{"formula": "hexagonal Mg4AsBr3Cl2", "sg": "P-62m, #189", "xc": "DFT-PBEsol", "mean atomic volume [A^3/atom]": 26.3}
{"formula": "hcp Cd", "case": "(0001) surface plane, 13.2 Å slab", "xc": "PET-OMat-S (machine-learned potential)", "surface formation energy [J m⁻²]": 0.27, "experiment": "Cd (phase not stated): mean surface energy = 0.67 J/m² (573 K)"}